Simulation summary

We ran LAK on r2SCAN geometries on an O atom (bonded to 1 In, 1 Ga and 1 Zn; to 2 In, 1 Ga and 1 Zn without the defect; 3.02 Å from the defect) at an O vacancy holding one H (charge +1; as H on metal; the missing O was bonded to 1 In and 3 Zn; nearest metals Zn at 1.9 Å, Zn at 2.3 Å, In at 2.6 Å, Zn at 2.9 Å and Ga at 3.2 Å) in a-InGaZnO4 model prepared by cooling at 270 K/ps (remark: such values missed their lab check; a learned potential made the glass; includes a lasting rearrangement of the glass) and found that its ¹⁷O C_Q is 2.71 MHz.
When the elementary step cyclo-CH(SiH3)CHCHCHCH* → (Cp)* + SiH3* on the Si termination of MnP-type RhSi(011) (lattice parameters b < a < c) is calculated with r2SCAN+rVV10//rev-vdW-DF2 (remark: the same calculation in rev-vdW-DF2 missed its lab check; it probably has a faster way to split; only an estimate, as no saddle converged), the ETS − E(gas-phase reactant) is -1.67 eV.
When SiH2OH adsorbed on Mo(111) is calculated with rev-vdW-DF2 (remark: this method missed its lab check), the E_f [H2O(g)/SiH4(g)/H2(g) reference] is -3.42 eV.
When C on Al's site next to Zn on Al's site in α-Al2O3 (R-3c) (charge 0) is calculated with DFT (r2SCAN) (remark: such values missed their lab check, which had only other elements), the ΔEB(Al 2p) w.r.t. perfect bulk (initial-state approx., 1 atom, 3.4 Å from defect center) is -0.19 eV, the ΔEB(Al 2p) w.r.t. perfect bulk (initial-state approx., 1 atom, 3.9 Å from defect center) is -0.75 eV, the ΔEB(Al 2p) w.r.t. perfect bulk (initial-state approx., 1 atom, 4.2 Å from defect center) is -0.16 eV and the ΔEB(Al 2p) w.r.t. perfect bulk (initial-state approx., 1 atom, 5.0 Å from defect center) is -0.47 eV.
We ran LAK on r2SCAN geometries on an O atom (bonded to 1 Ga and 3 Zn at 1.89 to 2.08 Å) in a-GaZnO (Ga:Zn = 1:5) (pristine, quenched model 2) (remark: such values missed their lab check; a learned potential made the glass) and found that its ¹⁷O C_Q is -2.13 MHz.
We ran G0W0@r2SCAN + r2SCAN relaxation energies on a Cu interstitial defect in ordered Hf0.5Zr0.5O2 (P-1, #2) (ordered phase of the alloy) (remark: a lower state may be missing; less sure for a partly filled d or f shell; the host's gap may be too narrow; not converged with the cell's size; not checked against measurements) and found that its transition level ε(3+/2+) measured from the VBM is 0.89 eV, its transition level ε(2+/+) measured from the VBM is 2.43 eV and its transition level ε(+/−) measured from the VBM is 4.86 eV.
When a single Mn adatom on α-cristobalite SiO2(101) with 4.9 single silanols per nm² (no chemical reaction with the support) is calculated with DFT-PBEsol (remark: the same calculation in r2SCAN+rVV10 missed its lab check), the energy gain on adsorption of an isolated atom, E(slab) + E(free atom) − E(adatom/slab) is 0.48 eV.
We ran rev-vdW-DF2//r2SCAN+rVV10 on the reaction Hf(TMEDA)* + 4 F* → Hf vacancy + HfF4(TMEDA)(g) (TMEDA = tetramethylethylenediamine) at a top Hf atom (originally bonded to 5 F and 1 O) on amorphous HfO2 with 6.7 F/nm² (1.19 nm² surface cell) (remark: not checked against measurements; a state may be metastable; one patch of a glass that a learned potential made; the surface is metastable, as it has a lower form) and found that its desorption energy of the volatile etch product is 3.34 eV.
We ran ωB97M-V//ωB97X-D3(BJ) on the dissociation of SiCl(NCO)⁺ into SiCl⁺ and NCO in the gas phase (remark: not checked against measurements) and found that its E_diss at 0 K is 2.53 eV.
We ran DFT (r2SCAN) on Cr at a substitutional site in diamond cubic Si (remark: may be far off, from a poor partition) and found that its Q_Bader(Cr), q = 0 is 0.63 e and its Q_Bader(Cr), q = -1 is 0.62 e.
When CH3CCH on Rh(211) is calculated with rev-vdW-DF2, the nearest surface Rh distance from adsorbate C is 2.07 Å, the longest C–H bond in the adsorbed species is 1.11 Å and the max. C-C bond length (adsorbate) is 1.51 Å.
When CHNH(ads) → CNH(ads) + H(ads) on Si-terminated TaSi2(10-12) is calculated with RPBE//rev-vdW-DF2 (remark: the surface itself rearranges), the forward activation barrier from the adsorbed reactant is 1.16 eV.
We ran harmonic transition-state theory on RPBE//rev-vdW-DF2 on NH(ads) + O(ads) → OH(ads) + N(ads) on Al/Co-terminated CoAl(110) and found that its log10(kf/s⁻¹) at 200 °C, per site at unit coverages is -0.7, its log10(kf/s⁻¹) at 300 °C, per site at unit coverages is 1.7, its log10(kf/s⁻¹) at 400 °C, per site at unit coverages is 3.4 and its log10 of the site-normalized backward rate constant in s⁻¹ at unit coverages, 300 °C is 6.6.
We ran r2SCAN+rVV10//rev-vdW-DF2 on the reaction Ru(C6H6)(chd)(g) + SiH3CH3(g) → RuSi(s) + 13/6 C6H6(g) + 7/2 H2(g) (chd: 1,3-cyclohexadiene) (remark: this method missed its lab check, putting depositions too far uphill) and found that its reaction energy (electronic) is -1.43 eV, its reaction free energy ΔG(T = 200 °C, pi = 1 bar for each gas) is -3.95 eV, its reaction free energy ΔG(T = 300 °C, pi = 1 bar for each gas) is -4.38 eV and its reaction free energy ΔG(T = 400 °C, pi = 1 bar for each gas) is -4.81 eV.
We ran r2SCAN-D4//ωB97X-D3(BJ) on gaseous RuO2I2 (name: diiododioxoruthenium) (remark: not checked against measurements) and found that its adiabatic ionization energy (AIE) including structural rearrangement of the cation is 9.14 eV and its adiabatic electron affinity Eea is 3.17 eV.
When HfCl4 adsorbed on a full inhibitor layer of acetic acid (bound by AcOH → C2H3O2* + ½ H2; 6.7 per nm²) on clean Cu(111) (1.48 nm² supercell, gas pressure 10 Pa) is calculated with transition-state theory on r2SCAN+rVV10 (remark: not checked against measurements; the inhibitors move aside, over an unknown barrier; with estimated vibrations), the log10 θ_mol,eq (fractional, non-reactive) at 250 °C is -2.8.
We ran r2SCAN with HSE06 band edges on an Ag interstitial defect in anatase TiO2 (I4_1/amd, #141) (remark: a further charge may be stable; a lower state may be missing) and found that its most positive stable charge is 3 e and its lowest stable defect charge state is 0.00 e.
When the reaction Ru(dmpd)* + O* → Ru(CH3C(CH2)CHC(CH2)CH2)* + OH* on Ru(10-15) (dmpd: 2,4-dimethylpentadienyl) is calculated with r2SCAN+rVV10//rev-vdW-DF2 (remark: this method puts whole depositions too far uphill), the energy of reaction with all species adsorbed separately is 0.16 eV.
When the gas-phase reaction Si(OtBu)4 → Si(OH)(OtBu)3 + Me2C=CH2 is calculated with transition-state theory on PBE0-D3(BJ) (remark: not checked against measurements), the log10(k∞/s⁻¹) at 200 °C is -10.6, the log10(k∞/s⁻¹) at 300 °C is -6.2 and the log10(k∞/s⁻¹) at 400 °C is -3.1.
We ran optB88-vdW//r2SCAN+rVV10 on the reaction N-H* + Ta(NtBu)(NMe2)3 → N-Ta(NHtBu)(NMe2)3* (Ta(NtBu)(NMe2)3 = (tert-butylimido)tris(dimethylamido)tantalum) on amorphous Si3N4 surface with 4.3 NH2 nm⁻² and 4.3 NH nm⁻² (1.16 nm² supercell) (remark: r2SCAN+rVV10 missed its lab check on barriers; crowded by its periodic images; its edge-sharing tetrahedra may be unusually reactive; one patch of a glass that a learned potential made; the slab has a lower form) and found that its Ea from the adsorbed state is 0.70 eV.
We ran r2SCAN+rVV10 on HNMe2 adsorbed on W(110), with half a layer of O in threefold hollows (2×1) (molecular adsorption, coverage 0.88 nm⁻²) (remark: not checked against measurements) and found that its adsorption energy E_ads (negative = exothermic) is -1.39 eV.
When polar orthorhombic (Pca21) Hf0.5Zr0.5O2 with Al on 12.5% of the cation sites and compensating vacancies on 3.12% of the O sites ((111) film at 0% biaxial strain, one quasi-random Hf14Zr14Al4O62 cell) is calculated with r2SCAN+rVV10 (remark: not checked against measurements; the polar phase is strongly distorted; a more distorted form of the stress-free polar phase is lower; linear only in small fields), the mean static relative permittivity at constant strain is 32.4, the out-of-plane static dielectric constant at fixed strain is 27.3, the static dielectric constant along the long a axis at fixed strain is 20.5, the κ along b (static, fixed strain) is 27.4 and the low-frequency dielectric constant along [001], the polar axis, at constant strain is 49.4.
When Ti on the Ru site in Al1 Ru1 (Pm-3m, #221) is calculated with DFT (r2SCAN), the relaxation volume V_rel calculated with a supercell of 216 lattice sites is 5.2 Å^3, the shortest defect–Al distance is 2.74 Å and the Bader charge of the Ti defect atom is 1.24 e.
When O-vacancy defect near the interface of an amorphous Al2O3 film on amorphous InGaZnO4 (1.5 Å into the amorphous InGaZnO4 from interface 1, total charge +2, reaction: H in the O vacancy + H on a nearby anion → the vacancy + H2) is calculated with hybrid DFT (HSE06) (remark: one path at one site in one model; the products have a lower arrangement; not checked against measurements), the back-reaction barrier, Eb,rev is 0.08 eV and the reaction energy (negative = exothermic) is 1.31 eV.
We ran DFT-PBEsol on polar orthorhombic HfO2 (space group 29) with a cation-site Sn fraction of 6.25% ((111) film, 0% biaxial strain, Hf30Sn2O64 SQS cell, single domain, axis 1 = long axis, axis 3 ∥ P (fluorite reference)) (remark: not checked against measurements) and found that its piezoelectric constant e33 is -1.56 C m⁻², its piezoelectric constant e31 is -1.95 C m⁻², its piezoelectric constant e32 is -1.52 C m⁻², its piezoelectric constant e15 is -0.30 C m⁻² and its piezoelectric constant e24 is 0.59 C m⁻².
When molybdenum substituting for tungsten next to one hydrogen adatom in free-standing monolayer 2H-WS2 is calculated with rev-vdW-DF2 (remark: not checked against measurements), the formation energy when neutral (from bcc Mo, H2 gas and bcc W) is 1.50 eV.
We ran r2SCAN+rVV10 on bis(dimethylamino)dimethylsilane adsorbed on hydroxylated monoclinic ZrO2(-111), with 4.5 bridging OH per nm² (1.33 nm² cell) (remark: includes a rearrangement of the surface) and found that its shift in the slab cell's dipole moment caused by adsorption (positive end towards vacuum counted as positive) is 0.47 e Å, its zero-point energy (ZPE) contribution to the adsorption energy is 0.13 eV and its harmonic ΔS of adsorption at 250 °C and 1 bar is -247 J/(mol K).
When Ta-doped ZnO (P63mc, 2.08% of Zn sites substituted, 8.8×10²⁰ cm⁻³) (regular array of uncharged dopant atoms, r2SCAN-optimized cell of the undoped host, site point group 3m, spin-orbit effects omitted) is calculated with LAK on r2SCAN geometries (remark: not checked against measurements), the EF relative to the CB edge (undoped host, equal number of excess electrons, jellium countercharge) is 1.026 eV.
We ran HSE06 (partly with r2SCAN force constants) + T-matrix and Boltzmann transport on a F interstitial defect in wurtzite GaN (-1 charge state, excluding phonon scattering by free carriers, isotropic average) (remark: the same calculation in r2SCAN missed its lab check on dopants that give free carriers; the defect's scattering is probably a little low) and found that its κph (T = 300 K, n_def = 1 × 10¹⁷ cm⁻³) is 238 W/mK, its phonon thermal conductivity at 300 K and a defect density of 1 × 10¹⁸ cm⁻³ is 237 W/mK, its 300 K lattice thermal conductivity at a defect density of 1E19 cm-3 is 226 W/mK, its phonon thermal conductivity at 300 K and a defect density of 1 × 10²⁰ cm⁻³ is 167 W/mK and its 300 K lattice thermal conductivity at a defect density of 1E21 cm-3 is 70.8 W/mK.
When c-Ge (Fd-3m) at a substitutional Si doping level of 2.0×10²⁰ cm⁻³ (atomic fraction 0.463%) (periodically repeated neutral dopants, lattice constants fixed at the undoped r2SCAN values, no SOC, L-point conduction band edge) is calculated with TASK on r2SCAN geometries (remark: not checked against measurements), the host-core-aligned shift of the valence band maximum (VBM) with doping is -0.003 eV, the remaining spectral weight at the top of the valence band is 100 %, the Si share of the VB edge is 0.3 %, the CBM shift upon doping, with host-core alignment is 0.001 eV, the conduction-band-edge spectral weight after doping is 100 % and the Si contribution to the conduction band minimum is 0.3 %.
We ran HSE06 ΔSCF on a Si atom (bonded to 4 N at 1.72 to 1.88 Å; 2.3 Å from the defect's centre; 3.6 Å into the amorphous Si3N4 from the interface) at interstitial H (charge +1; 1.5 Å into the amorphous Si3N4 from the interface) in a stack of Si(001)–Si3N4 interface (remark: atoms' shifts narrowly missed their lab check; one small model of the interface; the frozen core made Si's shifts 12% too large in test molecules; includes this model's interface dipole) and found that its Si 2p binding energy minus its mean over interior atoms of the silicon without the defect is 3.77 eV.
When the C–Bi pair (neutral atoms, isolated) (minimum-energy electronic state among those found) is calculated with scalar-relativistic r2SCAN, the E_HOMO at R = 1.1 Å is -3.34 eV, the E_HOMO at R = 1.2 Å is -4.22 eV, the E_HOMO at R = 1.3 Å is -5.03 eV, the E_HOMO at R = 1.4 Å is -5.69 eV, the E_HOMO at R = 1.5 Å is -6.20 eV and the E_HOMO at R = 1.6 Å is -6.60 eV.